Simulation summary

## CrCuAl [P4/nmm]
WC results
density of states within about 0.2 eV of the Fermi level: 0.419 states/eV per atom

## lithium copper silicide LiCu2Si [Fm-3m]
hybrid DFT (HSE06) results
density of states within about 0.2 eV of the Fermi level: 0.184 states/eV per atom
mean Fermi velocity: 12.87 10⁵ m/s

## Mg-Hf-Cu-Zn compound MgHfCuZn [F-43m], (110) surface, t_film = 6.7 Å
DFT-PBEsol results
density of states within about 0.2 eV of the Fermi level: 0.766 states/eV per atom

## Pd-Au-In compound Pd8AuIn2 [C2/m], (001) surface, t_film = 18.1 Å
DFT-PBEsol results
density of states within about 0.2 eV of the Fermi level: 0.619 states/eV per atom

## Ti2FeIr [P4/mmm]
DFT (r2SCAN) results
density of states within about 0.2 eV of the Fermi level: 0.488 states/eV per atom
mean Fermi velocity: 3.816 10⁵ m/s
spin polarisation near the Fermi level: 39.92 %
shear modulus (Hill average): 95.89 GPa
Young's modulus (Hill average): 246.5 GPa
elastic constant C11: 342.1 GPa

## zirconium cobalt silicide ZrCoSi [Pnma], (010) surface, t_film = 5.7 Å
r2SCAN+rVV10 results
density of states within about 0.2 eV of the Fermi level: 0.673 states/eV per atom

## Ba-Sr-Au compound Ba2Sr6Au [Fm-3m]
OFR2 results
remark: doubtful
density of states within about 0.2 eV of the Fermi level: 1.315 states/eV per atom

## Mg-Ni-Al compound MgNi2Al [Fm-3m], (110) surface, t_film = 4.1 Å
DFT-PBEsol results
density of states within about 0.2 eV of the Fermi level: 0.608 states/eV per atom

## lanthanum gold aluminum silicide La3AuAl3Si2 [P-62m]
DFT (r2SCAN) results
density of states within about 0.2 eV of the Fermi level: 0.448 states/eV per atom

## Co-Pt-Ni compound Co2Pt2Ni3 [C2/m], (100) surface, t_film = 12.0 Å
hybrid DFT (HSE06) results
density of states within about 0.2 eV of the Fermi level: 0.275 states/eV per atom
spin polarisation near the Fermi level: -12.51 %

## Cr-Ir compound CrIr3 [P6_3/mmc], (0001) surface, t_film = 8.5 Å
DFT (LDA) results
remark: doubtful
density of states within about 0.2 eV of the Fermi level: 1.043 states/eV per atom

## FePt3Ga [C2/c], (100) surface, 6.5 Å film
DFT (r2SCAN) results
density of states within about 0.2 eV of the Fermi level: 0.448 states/eV per atom
largest spin moment on one atom: 3.534 μB

## Sr2PdIn2Sn4 [I4/mmm], (101) surface, 17.0 Å film
hybrid DFT (HSE06) results
density of states within about 0.2 eV of the Fermi level: 0.380 states/eV per atom

## Mn-Pd-Ni-Ga compound MnPdNiGa [I-4m2], (100) surface, t_film = 3.8 Å
hybrid DFT (HSE06) results
density of states within about 0.2 eV of the Fermi level: 0.396 states/eV per atom
largest spin moment on one atom: 4.442 μB

## Ba-Pt-Al compound Ba2Pt2Al [R-3m]
DFT-PBEsol results
density of states within about 0.2 eV of the Fermi level: 0.703 states/eV per atom
elastic constant C11: 71.34 GPa
elastic constant C12: 30.69 GPa
elastic constant C13: 2.69 GPa
elastic constant C33: 23.16 GPa
elastic constant C44: -3.75 GPa

## niobium zinc tin carbide Nb4ZnSnC2 [P-6m2], (11-20) surface, t_film = 6.3 Å
DFT (r2SCAN) results
density of states within about 0.2 eV of the Fermi level: 0.677 states/eV per atom

## Nb-Au compound Nb8Au [I4/mmm], (101) surface, t_film = 9.5 Å
hybrid DFT (HSE06) results
density of states within about 0.2 eV of the Fermi level: 0.802 states/eV per atom

## Nb-Pt compound NbPt8 [I4/mmm], (001) surface, t_film = 5.9 Å
r2SCAN+SOC results
density of states within about 0.2 eV of the Fermi level: 0.959 states/eV per atom

## In-Cu-Au-Sn compound In2CuAu3Sn3 [P3m1], (11-20) surface, t_film = 6.9 Å
hybrid DFT (HSE06) results
density of states within about 0.2 eV of the Fermi level: 0.429 states/eV per atom

## Pd2CaPAs [I4mm]
r2SCAN+D3(BJ) results
density of states within about 0.2 eV of the Fermi level: 0.359 states/eV per atom

## ruthenium oxide RuO2 [P4_2/mnm]
HSEsol results
density of states within about 0.2 eV of the Fermi level: 0.193 states/eV per atom

## Zr-Ti-Zn compound Zr3Ti2Zn [P4/mmm], (110) surface, t_film = 8.6 Å
DFT (LDA) results
density of states within about 0.2 eV of the Fermi level: 1.594 states/eV per atom

## Sc2SbSe(001) surface [Pmmn], t_film = 6.9 Å
DFT (r2SCAN) results
density of states within about 0.2 eV of the Fermi level: 0.509 states/eV per atom

## Ba-Ca-Au compound Ba2CaAu [R3m], (11-20) surface, t_film = 8.9 Å
SOGGA results
density of states within about 0.2 eV of the Fermi level: 1.170 states/eV per atom

## Sc-Pt-Au-Ag compound Sc4Pt2AuAg [R-3m], (11-20) surface, t_film = 7.0 Å
DFT (LDA) results
density of states within about 0.2 eV of the Fermi level: 0.709 states/eV per atom

## palladium selenide Pd3Se [Cmcm], (110) surface, t_film = 13.6 Å
HISS results
density of states within about 0.2 eV of the Fermi level: 0.364 states/eV per atom

## Zn4Al [R-3m]
DFT-PBEsol results
density of states within about 0.2 eV of the Fermi level: 0.286 states/eV per atom
elastic constant C11: 84.62 GPa
elastic constant C12: 78.18 GPa
elastic constant C13: 88.41 GPa
elastic constant C33: 98.80 GPa
elastic constant C44: 34.44 GPa

## rhodium manganese telluride RhMn3Te8 [R-3m], atomically thin sheet, 1L
rVV10 results
density of states within about 0.2 eV of the Fermi level: 0.339 states/eV per atom
largest spin moment on one atom: 2.960 μB

## cesium bismuth fluoride Cs2BiF6 [P-3m1], (10-10) surface, t_film = 22.4 Å
DFT (LDA) results
remark: doubtful: the average over energy may be far from the value at the Fermi level itself, and can even change the other way
density of states within about 0.2 eV of the Fermi level: 0.562 states/eV per atom

## Ag2CuIn4 [C2/m], (001) surface, 5.4 Å film
HSE12s results
density of states within about 0.2 eV of the Fermi level: 0.479 states/eV per atom

## NiCu4Al2 [R3m], (11-20) surface, 6.6 Å film
DFT (LDA) results
density of states within about 0.2 eV of the Fermi level: 0.457 states/eV per atom

## In3Ga2Sn2 [C2/m], (100) surface, 5.1 Å film
r2SCAN+SOC results
density of states within about 0.2 eV of the Fermi level: 0.515 states/eV per atom